HSE12s run on monoclinic La2Rh2Ag (P2/m, No. 10), biaxial ε∥ = -1.2%, (001) plane finished: volume = 23.5 Å3/atom
PET-OMat-S (machine-learned potential) run on trigonal SrLaPt2As2 (P-3m1, No. 164) finished: volume = 23.6 Å3/atom
N12 run on monoclinic TiHfTaGe6 (P2, No. 3) finished: volume = 15.9 Å3/atom
HSE06 run on tetragonal NbRuPtAl (I-4m2, No. 119) finished: volume = 14.9 Å3/atom
LDA run on Nb3MoS8 (R3m) finished: volume = 17.7 Å3/atom
PBEsol run on Si2Te3S (C2) finished: volume = 29.8 Å3/atom
HSE06 run on monoclinic Ta2VCrCo2 (C2/m, No. 12) finished: volume = 13.1 Å3/atom
mBEEF run on Ti3InB (Pm-3m) finished: volume = 16.0 Å3/atom
optB88-vdW run on tetragonal YSbO2F2 (P-4m2, No. 115) finished: volume = 14.1 Å3/atom
r²SCAN run on tetragonal Ga4C2SSe (I-4, No. 82) (remark: doubtful: two programs disagree under PBEsol) finished: volume = 16.4 Å3/atom
PBEsol run on monoclinic Ta3Nb3As3Sb2P (C2, No. 5) finished: volume = 18.0 Å3/atom
rMS-RPBEl run on rhombohedral BaCaTe2 (R-3m, No. 166) finished: volume = 39.3 Å3/atom